Calculated properties

V_O–Zr_Hf in monoclinic hafnium dioxide (oxygen site having 3 hafnium neighbours, mean distance 2.08 Å, excess of spin-up over spin-down worth 0 μB at charge +2 and 1 μB at charge +1) was studied in DD-r²SCAN (remark: the host also self-traps holes; such values missed their lab check), where its emission bandwidth at 0 K for hole capture by a center of charge +1 equals 0.53 eV.